Calculations on a substitutional Sc atom in the top layer of Cu(110) with rev-vdW-DF2 yield a Δz of Sc from the topmost clean-surface atoms (positive outward) of 0.38 Å, a Sc off-centering distance of 0.38 Å, a distance between Sc and the closest Cu atom of 2.64 Å, a Sc Bader charge of 1.34 e and a maximum relaxation distance of any host atom of 0.06 Å.